DFT results

orthorhombic CSi3O8 [#42]
functional: PBE0@PBE
theoretical minimum vertical band gap: 7.944 eV

tetragonal AgLaTa2O7 [#123]
functional: HSE06@PBE
theoretical minimum vertical band gap: 3.478 eV

stannous sulfate, nanosheet, biaxial strain ε∥ = +0.5%
functional: HSE06@PBE
theoretical minimum vertical band gap: 5.586 eV

rhombohedral ordered Mg0.5Cd0.5S0.5Se0.5 [#160], +2.4% strain along [0001], no Poisson relaxation
functional: HSE06@PBE
theoretical minimum vertical band gap: 2.499 eV